Computed values

B3LYP-D4/C-PCM predicts that the aqueous cleavage of the Zn-O bond of Zn(OH)(H2O)2-OZn(OH)(H2O)2 (a cluster model of an oxide of In, Ga, Zn or Sn, such as IGZO or ITO) by HO2⁻ (keeping its O-O bond) (microsolvated by 3 extra waters, 1 mol/L etchant, metal binds the entering ligand first) (remark: this method missed its lab check; the metal has fewer neighbors than in many solids, so may react far more easily than its film; the metal may hold too few waters; ωB97M-V's barriers on metals are below measured ones; forms with a further bridge, which can be much lower, were left out) has a G(top) − G(bottom) at 25 °C for the two points that set the ωB97M-V barrier of 29.7 kJ mol⁻¹.
B3LYP-D4/C-PCM gives the breaking of the Al-N bond in a cluster model of AlN, AlCl2(H2O)-NHAl(OH)2(H2O), on reaction with OH⁻ in the aqueous phase (hydrolysis reaction, 3 additional explicit waters, etchant concentration 1 mol/L) (remark: this method missed its lab check; the metal has fewer neighbors than in many solids, so may react far more easily than its film; the metal may hold too few waters; ωB97M-V's barriers on metals are below measured ones; forms with a further bridge, which can be much lower, were left out) a G(top) − G(bottom) at 25 °C for the two points that set the ωB97M-V barrier of 37.1 kJ mol⁻¹.